clean TiN(100) surface, reaction [C4H9S]* + InMe3 → Me* + [C4H9S]InMe2 (InMe3 = trimethylindium) at a full inhibitor layer of butanethiol (bound by BuSH → C4H9S* + ½ H2; 5.6 per nm²), A = 1.78 nm², P = 10 Pa / transition-state theory on r2SCAN+rVV10 (remark: not checked against measurements; from a constrained structure, not a true saddle; its electronic state is in doubt; the constraint may raise the top; the reference layer relaxed to a lower form; with estimated vibrations) / Arrhenius activation energy at 250 °C, relative to the adsorbed state: 1.95 eV / log10 of the pre-exponential factor for the reaction from the adsorbed state in s⁻¹ at 250 °C: 11.2 / log10 of the first-order rate constant for reaction of the adsorbed species, in s⁻¹, at 250 °C: -7.6
amorphous HfO2 surface with an OH density of 6.7 nm⁻², reaction [C6H6N]* + Hf(OiPr)4 → OiPr* + [C6H6N]Hf(OiPr)3 (Hf(OiPr)4 = tetraisopropoxohafnium) at a full inhibitor layer of aniline (bound by aniline + OH* → C6H6N* + H2O; 4.2 per nm²), A = 1.19 nm², P = 10 Pa / transition-state theory on HSE06-D3(BJ)//r2SCAN+rVV10 (remark: not checked against measurements; crowded by its periodic images; from a constrained structure, not a true saddle; one patch of a glass that a learned potential made; with estimated vibrations) / Arrhenius activation energy at 250 °C, relative to the adsorbed state: 1.81 eV / log10 of the first-order rate constant for reaction of the adsorbed species, in s⁻¹, at 250 °C: -6.5
clean W(110) surface, reaction C4H9S* + H2O → BuSH + OH* at a full inhibitor layer of butanethiol (bound by BuSH → C4H9S* + ½ H2; 6.1 per nm²), A = 1.48 nm², P = 10 Pa / transition-state theory on r2SCAN+rVV10 (remark: this method missed its lab check on layers' densities and losses; includes a rearrangement of the surface) / Arrhenius activation energy at 250 °C, relative to the adsorbed state: 0.39 eV / log10 of the pre-exponential factor for the reaction from the adsorbed state in s⁻¹ at 250 °C: 12.3 / log10 of the first-order rate constant for reaction of the adsorbed species, in s⁻¹, at 250 °C: 8.5
clean Cu(111) surface, reaction C2F3O2* + H2O → CF3COOH + OH* at a full inhibitor layer of CF3COOH (bound by CF3COOH → C2O2F3* + ½ H2; 6.1 per nm²), A = 1.48 nm², P = 10 Pa / transition-state theory on optB88-vdW//r2SCAN+rVV10 (remark: r2SCAN+rVV10 missed its lab check on layers' densities and losses; includes a rearrangement of the surface) / Arrhenius activation energy at 250 °C, relative to the adsorbed state: 0.69 eV / log10 of the first-order rate constant for reaction of the adsorbed species, in s⁻¹, at 250 °C: 6.5
(2×2)-O/Ru(0001) with 1/4 ML of O at hcp sites, reaction Ru(EtCp)2 → C14H17Ru* + H* (by C-H scission, on the surface's metal atoms; Ru(EtCp)2 = bis(ethylcyclopentadienyl)ruthenium) at a full inhibitor layer of (dimethylamino)trimethylsilane (bound by SiMe3(NMe2) → SiC3H9* + C2H6N*; 1.1 per nm²), A = 1.76 nm², P = 10 Pa / transition-state theory on optB88-vdW//r2SCAN+rVV10 (remark: not checked against measurements; the inhibitors move aside, over an unknown barrier; with estimated vibrations) / Arrhenius activation energy at 250 °C, relative to the adsorbed state: 1.32 eV / log10 of the first-order rate constant for reaction of the adsorbed species, in s⁻¹, at 250 °C: 1.3 / log10 of the backward rate constant (s⁻¹) at 250 °C: 5.7 / log10 γ (γ = reaction probability per collision) at 250 °C: -6.8
amorphous SiO2 surface with an OH density of 4.1 nm⁻², reaction C4H11O2Si* + H2 → C4H12O2Si + H* at a full inhibitor layer of butyltrihydroxysilane (bound by Si(nBu)(OH)3 + H* → SiC4H11O2* + H2O; 2.8 per nm²), A = 1.45 nm², P = 10 Pa / transition-state theory on rev-vdW-DF2//r2SCAN+rVV10 (remark: r2SCAN+rVV10 missed its lab check on layers' densities and losses; one patch of a glass that a learned potential made; the slab has a lower form) / Arrhenius activation energy at 250 °C, relative to the adsorbed state: 2.55 eV / log10 of the first-order rate constant for reaction of the adsorbed species, in s⁻¹, at 250 °C: -14.3 / log10 of the backward rate constant (s⁻¹) at 250 °C: -3.5 / Arrhenius activation energy for desorption of the gaseous product at 250 °C: 1.22 eV / lg(k_des/s⁻¹) for gaseous product desorption, T = 250 °C: 7.7 / log10 γ (γ = reaction probability per collision) at 250 °C: -26.9